DFT results

Compound  Space group  Method  Frequency of the lowest Γ-point optical mode (negative values denote imaginary frequencies) [1/cm]
C₅PbSi₅Sn  P3, No. 143  PET-OMat-S (machine-learned potential)  103.5
In3AlPAs3  P3m1  r²SCAN  38.32